Simulation summary

| formula | symmetry | method | result |
|---|---|---|---|
| MgRhIrO6 | P-31c | HSE06 | largest magnitude of the magnetisation integrated over one Ir-centred atomic sphere 0.94 μ_B; largest magnitude of the magnetisation integrated over one Rh-centred atomic sphere 0.49 μ_B; largest magnitude of the magnetisation integrated over one O-centred atomic sphere 0.33 μ_B |
| Bi3TiO7 | C222_1 | HSE06 | largest magnitude of the magnetisation integrated over one O-centred atomic sphere 0.25 μ_B |
| Rb3Cu2F7 | I4/mmm | HSE06 | largest magnitude of the magnetisation integrated over one Cu-centred atomic sphere 0.84 μ_B |
| Ba3Fe2Ge4O14 | C2 | HSE06 | largest magnitude of the magnetisation integrated over one Fe-centred atomic sphere 3.98 μ_B |